First-principles data

HSE06 hybrid DFT run on Nb on W's site in free-standing monolayer WSe2 (2H) under 4% biaxial tension (remark: such sites, shapes and spins missed their lab check) finished: nearest-neighbour Nb–Se distance in charge state +1 = 2.60 Å, Bader charge of the Nb atom in charge state +1 = 1.55 e, total spin magnetization for charge state 0 = 1 Bohr magnetons, nearest-neighbour Nb–Se distance in charge state 0 = 2.60 Å, Bader charge of the Nb atom in charge state 0 = 1.54 e, total spin magnetization for charge state -1 = 0.0 Bohr magnetons